Ni6La12Ca [No. 204]; r2SCAN+DMFT at 600 K with a fixed double counting, paramagnetic; energy gap from paramagnetic DMFT: 0.0 eV; DMFT quasiparticle mass enhancement m*/mb: 1.03; electronic specific heat coefficient γ per formula unit from dynamical mean-field theory: 59.6 mJ/(mol K²); max. local √⟨m_z²⟩ (DMFT): 0.98 Bohr magnetons; largest long-lived local moment along one axis in paramagnetic DMFT: 0.00 Bohr magnetons